Calculations on an O atom (bonded to 1 In, 1 Ga and 1 Zn; 3.04 Å from the defect) at an O vacancy holding one H (charge +1; as H on metal; the missing O was bonded to 1 In and 3 Zn; nearest metals Zn at 1.8 Å, Zn at 2.0 Å, In at 2.2 Å, Zn at 2.6 Å and Ga at 3.3 Å) in InGaZnO4 in the amorphous state with r²SCAN (remark: such values missed their lab check; a learned potential made the glass) yield a quadrupole coupling C_Q of ¹⁷O of 4.67 MHz and a field-gradient asymmetry η of 0.43.